First-principles data

[PBEsol] monoclinic Ag₂Te: shortest distance from Ag to another atom = 2.816 Å
[PBE] AgAl₃ in C2/m, #12, started as C2/m: shortest distance from Ag to another atom = 2.856 Å